First-principles data

r2SCAN meta-GGA predicts that CaAl12Si4O27 in P-3 has a percent change in lattice parameter a per 1% change in volume of 0.33 and a percent c-axis strain at 1% volumetric strain of 0.35. r2SCAN meta-GGA predicts that hexagonal LiHoGe in P-62m has a percent change in lattice parameter a per 1% change in volume of 0.39 and a percent c-axis strain at 1% volumetric strain of 0.23. r2SCAN meta-GGA predicts that W2C in P-31m has a percent change in lattice parameter a per 1% change in volume of 0.35 and a percent c-axis strain at 1% volumetric strain of 0.29. r2SCAN meta-GGA gives LaNi2Ge2 in I4/mmm a percent change in lattice parameter a per 1% change in volume of 0.27 and a percent c-axis strain at 1% volumetric strain of 0.45. r2SCAN meta-GGA predicts that tetragonal LaCuOS in P4/nmm has a percent change in lattice parameter a per 1% change in volume of 0.26 and a percent c-axis strain at 1% volumetric strain of 0.49. r2SCAN meta-GGA predicts that rhombohedral Ag2Ta4O11 in R-3c has a percent change in lattice parameter a per 1% change in volume of 0.33 and a percent c-axis strain at 1% volumetric strain of 0.33. r2SCAN meta-GGA gives BaCa(CO3)2 in P21/m a percent change in lattice parameter a per 1% change in volume of 0.27, an axial strain ε_b (%) at a volume strain of 1% of 0.13 and a percent c-axis strain at 1% volumetric strain of 0.53. r2SCAN+U predicts that triclinic Sr2CoWO6 in P-1 has a percent change in lattice parameter a per 1% change in volume of 0.40, an axial strain ε_b (%) at a volume strain of 1% of 0.28 and a percent c-axis strain at 1% volumetric strain of 0.39. r2SCAN meta-GGA predicts that ZnAu2F8 in P21/c has a percent change in lattice parameter a per 1% change in volume of 0.15, an axial strain ε_b (%) at a volume strain of 1% of 0.54 and a percent c-axis strain at 1% volumetric strain of 0.30. r2SCAN meta-GGA gives orthorhombic CaCuO2 in Cmmm a percent change in lattice parameter a per 1% change in volume of 0.23, an axial strain ε_b (%) at a volume strain of 1% of 0.24 and a percent c-axis strain at 1% volumetric strain of 0.54. r2SCAN meta-GGA predicts that Ca5Al2Si2N8 in Pbcn has a percent change in lattice parameter a per 1% change in volume of 0.37, an axial strain ε_b (%) at a volume strain of 1% of 0.31 and a percent c-axis strain at 1% volumetric strain of 0.33. r2SCAN+U gives tetragonal FeSb2O6 in P42/mnm a percent change in lattice parameter a per 1% change in volume of 0.40 and a percent c-axis strain at 1% volumetric strain of 0.20. r2SCAN meta-GGA predicts that Li2P2S6 in C2/m has a percent change in lattice parameter a per 1% change in volume of 0.34, an axial strain ε_b (%) at a volume strain of 1% of 0.38 and a percent c-axis strain at 1% volumetric strain of 0.50. r2SCAN meta-GGA gives monoclinic BaHf(AsO4)2 in C2/m a percent change in lattice parameter a per 1% change in volume of 0.61, an axial strain ε_b (%) at a volume strain of 1% of 0.06 and a percent c-axis strain at 1% volumetric strain of 0.30. r2SCAN meta-GGA gives monoclinic Mn4Al3 in C2/m a percent change in lattice parameter a per 1% change in volume of 0.21, an axial strain ε_b (%) at a volume strain of 1% of 0.54 and a percent c-axis strain at 1% volumetric strain of 0.25. r2SCAN meta-GGA predicts that Rh2O3 in Pbcn has a percent change in lattice parameter a per 1% change in volume of 0.39, an axial strain ε_b (%) at a volume strain of 1% of 0.31 and a percent c-axis strain at 1% volumetric strain of 0.30. r2SCAN meta-GGA predicts that monoclinic Y2RhSi2 in C2/m has a percent change in lattice parameter a per 1% change in volume of 0.39, an axial strain ε_b (%) at a volume strain of 1% of 0.28 and a percent c-axis strain at 1% volumetric strain of 0.33. r2SCAN+U predicts that tetragonal CrOF3 in P41 has a percent change in lattice parameter a per 1% change in volume of 0.36 and a percent c-axis strain at 1% volumetric strain of 0.27. r2SCAN meta-GGA gives Ba3LaRu2O9 in P63/mmc a percent change in lattice parameter a per 1% change in volume of 0.32 and a percent c-axis strain at 1% volumetric strain of 0.37. r2SCAN meta-GGA predicts that orthorhombic MgGaF5 in C2221 has a percent change in lattice parameter a per 1% change in volume of 0.44, an axial strain ε_b (%) at a volume strain of 1% of 0.31 and a percent c-axis strain at 1% volumetric strain of 0.25. r2SCAN meta-GGA gives orthorhombic TaO(PO4) in Pnma a percent change in lattice parameter a per 1% change in volume of 0.27, an axial strain ε_b (%) at a volume strain of 1% of 0.36 and a percent c-axis strain at 1% volumetric strain of 0.37. r2SCAN+rVV10 gives C4H4CoN2O6V2 in C2/c a percent change in lattice parameter a per 1% change in volume of 0.04, an axial strain ε_b (%) at a volume strain of 1% of 0.60 and a percent c-axis strain at 1% volumetric strain of 0.32. r2SCAN+rVV10 gives orthorhombic GeP2 in Pbam a percent change in lattice parameter a per 1% change in volume of 0.54, an axial strain ε_b (%) at a volume strain of 1% of 0.43 and a percent c-axis strain at 1% volumetric strain of 0.03. r2SCAN meta-GGA gives orthorhombic SrTa2O6 in Pnma a percent change in lattice parameter a per 1% change in volume of 0.34, an axial strain ε_b (%) at a volume strain of 1% of 0.28 and a percent c-axis strain at 1% volumetric strain of 0.38.